Crystal	Case	Theory	Remark	Result
vapor-phase ligand metathesis of WO2Cl2 with Ga(CH3)3 giving WO2(CH3)Cl and Ga(CH3)2Cl	-	PBE0-D3(BJ)//ωB97X-D3(BJ)	not checked against measurements; DFT didn't confirm the whole path; part of the path wasn't followed, so the barrier may be higher	enthalpy of the singlet transition state relative to the separated reactants at 298 K -9.3 kJ/mol
vapor-phase ligand metathesis of Ta(CH3O)5 with SiH2Cl2 giving Ta(CH3O)4Cl and SiH2ClOCH3	-	r²SCAN-D4//ωB97X-D3(BJ)	not checked against measurements	enthalpy of the singlet transition state for step 2 of 2 relative to the separated reactants at 298 K -34.3 kJ/mol
the gas-phase ligand exchange Rh(CH2CHCH2)3 + Al(N(CH3)2)3 → Rh(CH2CHCH2)2(N(CH3)2) + Al(CH2CHCH2)(N(CH3)2)2	-	PW6B95-D3(BJ)//ωB97X-D3(BJ)	not checked against measurements	enthalpy of the singlet transition state for step 1 of 2 relative to the separated reactants at 298 K 50.8 kJ/mol
O-transfer channel of the gas-phase Ir(CH2CHCH2)(CO)2 + N2O reaction leading to IrO(CH2CHCH2)(CO)2 + N2	-	PBE0-D3(BJ)//ωB97X-D3(BJ)	the same calculation in ωB97M-V missed its lab check on activation energies; a far lower saddle may exist	enthalpy of the singlet transition state for step 1 of 2 relative to the separated reactants at 298 K 191.0 kJ/mol
gas-phase proton-transfer reaction IrCl3 + N2H4 → Ir(NH2NH)Cl2 + HCl	-	CCSD(T)//ωB97X-D3(BJ)	the same calculation in ωB97M-V missed its lab check on activation energies; strong spin-orbit coupling is left out; its basis overbinds saddles with such heavy atoms, so the barrier is probably too low	enthalpy of the transition state at 298 K relative to the separated reactants for step 2 of 2 on the triplet pathway -69.8 kJ/mol
gas-phase ligand exchange Co(Me-amd)2 + BH3 → CoH(Me-amd) + BH2N(C(CH3)(NCH3))(CH3)	Me-amd: N,N'-dimethylacetamidinate	PW6B95-D3(BJ)//ωB97X-D3(BJ)	not checked against measurements; a far lower saddle may exist	relative enthalpy of the transition state at 298 K, quartet path, step 2/2, versus separated reactants -72.8 kJ/mol
the gas-phase ligand exchange ReCl5 + BH3 → ReHCl4 + BH2Cl	-	CCSD(T)//ωB97X-D3(BJ) (ωB97X-V for some structures)	not checked against measurements; strong spin-orbit coupling is left out; its basis overbinds saddles with such heavy atoms, so the barrier is probably too low	enthalpy of the transition state at 298 K relative to the separated reactants for step 1 of 2 on the triplet pathway -5.2 kJ/mol
the gas-phase ligand exchange Pt(CH3)2(cod) + SiH(CH3)3 → PtH(CH3)(cod) + Si(CH3)4	cod: 1,5-cyclooctadiene	PBE0-D3(BJ)//ωB97X-D3(BJ)	not checked against measurements; part of the path wasn't followed, so the barrier may be higher	enthalpy of the singlet transition state for step 2 of 2 relative to the separated reactants at 298 K 78.9 kJ/mol